DFT results

Task: estimate the MACE-MPA-0 (machine-learned potential) result for the neutral point defect Mg_Zn (site 2 of 2) in monoclinic Mg3CdZn2O6 (space group Cm) (36-atom supercell, referenced to the pure elements).
Answer: defect formation enthalpy ΔH_f -2.4 eV

Q: What does PBEsol give for monoclinic In2AlGaP4 (space group Cm)?
A: The atomic volume is 23 A^3/atom.